GGA-PBEsol run on L10 VIr (P4/mmm) finished: density of states N(E) averaged over approximately E_F ± 0.4 eV = 1.071 states/eV per atom
r²SCAN run on Fe8Zn (I4/mmm), neutral B interstitial, 27-atom cell, Zn-rich finished: defect formation enthalpy ΔH_f = 0.99 eV
PET-MAD-S 1.6 (machine-learned potential) run on SrPt2Ge(10-10) (P63/mmc), 11.3 Å film finished: surface energy γ = 1.40 J m-2
r2SCAN+SOC run on Ti6VSb2 (P-62m), neutral N at an interstitial site (N_i), 27-atom cell finished: density of states N(E) averaged over approximately E_F ± 0.4 eV = 0.906 states/eV per atom